Simulation summary

## gas-phase abstraction by atomic Cl from Co(tmeda)Cl2, giving Co(CH3N(CH3)CH2CHN(CH3)CH3)Cl2 and HCl, tmeda: tetramethylethylenediamine
ωB97X-D3(BJ) results
remark: spin-contaminated
Hirshfeld charge q(Co) in the first product: 0.24 e